Simulation summary

Calculations on the aqueous conversion of [ZrF(OH)2(H2O)4]⁺ (pentagonal bipyramidal, singlet) to [ZrF(OH)2(H2O)3]⁺ (octahedral, singlet) (atom balance closed with H2O(liq)) with ωB97M-V/SMD//B3LYP-D4 with 12 explicit outer waters and a learned potential's vibrations (remark: not checked against measurements; unsure by about 10 kJ/mol) yield a ΔG°(25 °C) of 6.0 kJ mol⁻¹.
With optB88-vdW//rev-vdW-DF2, we obtain for the reaction Nb(N(CH3)2)5* + H* → Nb(N(CH3)2)4* + HN(CH3)2* on Si-terminated NbSi2(10-12) (remark: the same calculation in rev-vdW-DF2 missed its lab check; the saddle is only one stage's, and another may be higher; DFT didn't follow the whole path) an E_act vs. separately adsorbed reactants of 0.53 eV.
With r2SCAN+rVV10//rev-vdW-DF2, we obtain for CN on CH3C-precovered Rh(111) (5.0 CH3C/nm²) (simulation cell of 1.01 nm² in the surface plane) (remark: the same calculation in rev-vdW-DF2 missed its lab check on clean surfaces; the slab's lower magnetic state isn't used) a formation energy w.r.t. CH4(g) + NH3(g) + H2(g) of 2.27 eV and an adsorption energy relative to that on the clean surface (positive = destabilized) of -0.05 eV.
With r²SCAN, we obtain for an In atom (neighbours O at 2.10, 2.13, 2.19, 2.22, 2.26 and 2.27 Å; nearest metal Zn at 3.06 Å; 4.82 Å from the defect) at an O vacancy (charge +1; the missing O was bonded to 3 In and 1 Ga; nearest metals Ga at 1.8 Å, In at 2.3 Å, In at 2.5 Å, In at 2.7 Å and Ga at 3.3 Å) in reduced-density amorphous InGaZnO4 (ρ = 5.53 g cm⁻³) (remark: not checked against measurements; a learned potential made the glass; this method's Ga and In couplings were 30 to 70% too small in two measured radicals; the isotropic part lacks core polarization; this form is never the stable one in HSE06) an isotropic part of the ¹¹⁵In hyperfine tensor of 98.0 MHz, a ¹¹⁵In hyperfine interaction along the principal axis of weakest coupling of 94.0 MHz, a principal hyperfine parameter Aii of ¹¹⁵In (second largest in magnitude) of 95.0 MHz and a ¹¹⁵In hyperfine interaction along the principal axis of strongest coupling of 105 MHz.
With DFT-LDA, we obtain for Y-substituted SrHfO3 perovskite (2 Y replacing Hf, 1 O vacancy, 8-f.u. cell) (unstressed, most stable arrangement identified, Pm space group, pseudo-cubic notation with a ≤ b ≤ c) (remark: the same calculation in r2SCAN+rVV10 missed its lab check) a soft phonon frequency for polarization along a of 65 cm^-1, a soft phonon frequency for polarization along b of 226 cm^-1, a c-axis soft-mode frequency of 66 cm^-1, a fraction of the a-axis ionic permittivity due to the soft mode of 0.20, a fraction of the b-axis ionic permittivity due to the soft mode of 0.10 and a ratio of the soft-mode dielectric strength to the ionic permittivity along c of 0.08.
Calculations on a 5-atom Nb cluster on single-layer hexagonal BN (most stable structure located, not reacted with the substrate) with r2SCAN+rVV10 (remark: this method missed its lab check) yield an Eb = [n E_adatom/slab − E_cluster/slab − (n − 1) E_slab]/n of 2.91 eV, an energy cost of splitting off one atom as an isolated adatom of 3.93 eV, a formation energy per atom relative to the bulk metal of 2.92 eV, a mean adsorption energy per atom relative to free atoms (positive = exothermic) of 3.84 eV and a fragmentation energy, N → 3 + 2 atoms, both fragments adsorbed of 3.87 eV.
Calculations on cobalt at the silicon position in ruthenium monosilicide (Pm-3m) with r²SCAN yield a defect relaxation volume (216-site supercell) of -1.2 Å³, a separation between the defect atom and its nearest Ru neighbour of 2.58 Å, a Q_Bader(Co), defect atom of 0.41 e and a Co defect site moment along the supercell's total magnetic moment of 1.97 μ_B.
Calculations on CH2 adsorbed on H-terminated Si(111), with one H on each top Si atom (coverage 0.87 per nm², reacted: CH3 (with H from the surface, on Si)) with rev-vdW-DF2//r2SCAN+rVV10 (remark: not checked against measurements) yield a reactive adsorption energy from the gas (negative if exothermic) of -4.96 eV.
Calculations on a vacancy paired with interstitial fluorine in germanium (at the measured lattice, charge +1, atom: F with 1 Ge at 1.84 Å, part of the defect) with PBEsol ΔSCF on r2SCAN geometries (remark: such values missed their lab check, which had only other elements; one k-point can split like atoms by about 0.3 eV; less sure, as charge may have moved towards the hole) yield a F 1s BE shift referenced to the F_i defect with charge -1 of 1.99 eV.
Calculations on interstitial lithium in monoclinic hafnia (P2_1/c) (direction-averaged, defect charge +1, carrier-phonon scattering not included) with PBEsol (partly with r2SCAN force constants) + T-matrix and Boltzmann transport (remark: the same calculation in r2SCAN missed its lab check on dopants that give free carriers; the defect's scattering is probably a little low; the host's anharmonic force constants fit less well than usual) yield a 300 K lattice thermal conductivity at a defect density of 1E17 cm-3 of 13.1 W/m·K, a lattice thermal conductivity at 300 K for a defect concentration of 1 × 10¹⁸ cm⁻³ of 13.1 W/m·K, a κph (T = 300 K, n_def = 1 × 10¹⁹ cm⁻³) of 13.0 W/m·K, a lattice thermal conductivity at 300 K for a defect concentration of 1 × 10²⁰ cm⁻³ of 12.0 W/m·K and a κ_lat(300 K) at a defect concentration of 1×10²¹ cm⁻³ of 8.29 W/m·K.
Calculations on the isolated neutral O–Y diatomic system (lowest state found, classical two-body scattering using the repulsive portion of V(R), COM collision energy) with scalar-relativistic CCSD(T) (remark: not checked against measurements) yield a momentum-transport cross section for collisions at 100 eV of 2.58 Å², a momentum-transport cross section for collisions at 300 eV of 1.60 Å² and a momentum-transport cross section for collisions at 1000 eV of 0.781 Å².
With r2SCAN+rVV10, we obtain for MoCl5 adsorbed on a full inhibitor layer of trimethoxy(propyl)silane (bound by Si(nPr)(OMe)3 → SiC6H15O3* + ½ H2; 1.9 per nm²), less one molecule per cell, on Ru(0001) (clean surface) (lateral cell area: 1.57 nm²) (remark: not checked against measurements) an adsorption energy of the intact molecule, negative when bound of -6.24 eV.
With PBE0-D3(BJ)//ωB97X-D3(BJ), we obtain for the gas-phase ion-pair dissociation e⁻ + CBr2 → CBr⁺ + Br⁻ + e⁻ (remark: not checked against measurements) a thermodynamic threshold energy at 0 K of 8.40 eV.
With r2SCAN+rVV10, we obtain for a free-standing (011) film of 8 cation layers cut from monoclinic (P21/c) ZrO2 (with 3 H2O taken up on each face per 38 Å² cell) (remark: not checked against measurements) an average surface M–O_3c bond length of 2.09 Å, a mean net Bader charge of surface O coordinated to 3 metal atoms of -1.30 e, a mean cation–OH bond distance for 1-fold coordinated OH at the surface of 2.11 Å, a mean Bader charge of surface μ_1-OH of -0.70 e, a mean bond distance from surface OH to its 2 neighbouring cations of 2.17 Å and an average net charge from Bader analysis of surface OH attached to 2 metal centers of -0.70 e.
Calculations on the gas-phase reaction Ni(iPrCp)2 → Ni(iPrCp) + iPrCp with a collision-limit estimate on ωB97M-V//PBE0-D3(BJ) (remark: not checked against measurements) yield a log10 of the upper limit to the high-pressure-limit rate constant (s⁻¹) at 200 °C of -16.7, a log10 of the upper limit to the high-pressure-limit rate constant (s⁻¹) at 300 °C of -10.1 and a log10 of the upper limit to the high-pressure-limit rate constant (s⁻¹) at 400 °C of -5.5.
Calculations on RuF4 adsorbed on Al-terminated RuAl(100) with rev-vdW-DF2 (remark: this method missed its lab check on binding energies) yield a Gibbs free energy change on adsorption (harmonic) at 200 °C and 10 Pa of -6.88 eV, a Gibbs free energy change on adsorption (harmonic) at 300 °C and 10 Pa of -6.58 eV and a Gibbs free energy change on adsorption (harmonic) at 400 °C and 10 Pa of -6.28 eV.